Simulation summary

Crystal & Theory & Remark & log10 rate constant (upper bound, cm3 molecule-1 s-1, 100 °C, high-P limit) & log10 rate constant (upper bound, cm3 molecule-1 s-1, 200 °C, high-P limit) & log10 rate constant (upper bound, cm3 molecule-1 s-1, 300 °C, high-P limit) & log10 rate constant (upper bound, cm3 molecule-1 s-1, 400 °C, high-P limit) \\
\hline
gas-phase ligand exchange MgCp2 + AlCl3 → MgCpCl + AlCpCl2 & collision-limit rate theory on PBE0-D3(BJ)//ωB97X-D3(BJ) & not checked against measurements; no saddle was found, and the real rate may be far lower; the pair may be trapped as a complex & -9.6 & -9.6 & -9.5 & -9.5 \\